First-principles data

compound, symmetry, method, plasma energy [eV], RMS Fermi velocity [×10⁵ m/s], ρ·λ [×10⁻¹⁶ Ω m²], smallest intraband plasma frequency [eV], maximum plasma frequency [eV], ρλ product along the best axis [×10⁻¹⁶ Ω m²]
orthorhombic Zn₅Pd, Pmmn, r²SCAN, 8.00, 12.2, 9.65, 7.53, 8.48, 8.87
tetragonal Pt₈Cr₂P, P4/mmm, r²SCAN, 3.95, 3.11, 12.2, 2.86, 4.39, 10.3